| Formula | Symmetry | Case | Theory | Remark | Result |
|---|---|---|---|---|---|
| amorphous Si3N4 with 4.3 NH2 and 4.3 NH per nm² | - | Hf atom (bonded to 4 F, and to 2 N of the surface) of intact adsorbed HfF4, coverage 0.86 per nm² | r²SCAN on r²SCAN+rVV10 geometries | one small patch, and a learned potential made the glass; the surface is metastable, as it has a lower form | net Bader charge of the hafnium atom in the ground state 2.71 e; QTAIM charge of Hf in the presence of the core hole, including the hole's charge 2.92 e; Bader electrons gained by the adsorbate upon core-hole creation (overestimates the charge transfer) 0.29 |
| amorphous Al$_{2}$O$_{3}$ film on a β-Ga$_{2}$O$_{3}$($\bar{2}$01) substrate | - | mean line of the regular Al atoms inside the amorphous Al2O3 in a stack | r²SCAN ΔSCF on HSE06 geometries | one small model of the interface; the glass has partly ordered | core-level Al 2p binding energy (from the valence band maximum of β-Ga2O3, calibrated to one measured line) 72.24 eV |
| α-quartz O$_{2}$Si | - | Si-site Cd, most favourable atomic arrangement for each defect charge | DFT-HSE06 | not checked against measurements | min eig(P$_{ij}$), elastic dipole tensor, q = -2, E$_{F}$ − E$_{VBM}$ = 0 (positive for expansion) 0.4 eV; P$_{2}$ (principal elastic dipole components ordered P$_{1}$ ≤ P$_{2}$ ≤ P$_{3}$, positive = expansive), q = -2, E$_{F}$ = E$_{VBM}$ 2.5 eV; highest elastic dipole principal value for the defect with charge -2, Fermi level at the top of the valence band (expansion positive) 11.1 eV |
| 4H-SiC (P63mc) doped with aluminum to 1.0×10²¹ cm⁻³ (2.08% of the silicon sites) | - | neutral impurity under periodic boundary conditions, hexagonal-layer site surrounded by 4 C, site-symmetry group 3m, cell held at the undoped r2SCAN lattice, without spin-orbit coupling | LAK on r²SCAN geometries | the same calculation in HSE06 missed its lab check; another form is close in energy, and other methods may prefer it | calculated doped-minus-undoped band gap difference using the host-like band edges -0.011 eV |
| amorphous InGaZnO4 of low density (5.53 g/cm³) | - | Zn atom (neighbours O at 1.93, 1.95 and 1.95 Å; nearest metal Ga at 2.70 Å; 2.26 Å from the defect) at an O vacancy (charge +1; the missing O was bonded to 2 Ga and 3 Zn; nearest metals Ga at 1.6 Å, Zn at 2.3 Å, Zn at 2.4 Å, Ga at 2.4 Å and Zn at 2.4 Å) | DFT-r2SCAN | a learned potential made the glass; this form is never the stable one in HSE06 | s contribution to the local spin moment in the PAW sphere 0.001 electrons; α minus β p-electron population in the atom's PAW sphere 0.005 electrons; l = 2 spin population in the atom's PAW augmentation sphere 0.015 electrons |
| BuSH adsorbed on bare TiN(100) | - | coverage 0.86 per nm², intact | rev-vdW-DF2 | the same calculation in r2SCAN+rVV10 missed its lab check | adsorption energy, negative when adsorption is favourable -0.93 eV |
| rhodium silicide RhSi | Pnma | Rh randomly substituted for Si, Si-site fraction 6%, overall site fraction 3.0/100 | DFT-PBEsol | a cell changed shape, which a film might not allow | density of states at the Fermi level 0.41 states/(eV atom) |
| regular Si-N bond near the interface of nitrided SiO2 on Si(001) | - | 1.5 Å into the amorphous SiO2 from interface 1, total charge 0, reaction: Si-N + H2 → Si-H + H-N | DFT-r2SCAN | one path at one site in one model; may include a change elsewhere in the stack; not checked against measurements | barrier height for the reverse reaction 1.79 eV |